TmBr3 (R-3): theory against experiment

Formation energy: calculated: DFT (PBE) -1.906 eV/atom | experiment: -849 kJ/mol, or -2.2 eV/atom (formation enthalpy, 298.15 K)
Density: calculated: DFT (PBE) 4.22 g/cm³ | experiment: 5.02 g/cm³ (FeCl3 type); 5.03 g/cm³ (trigonal)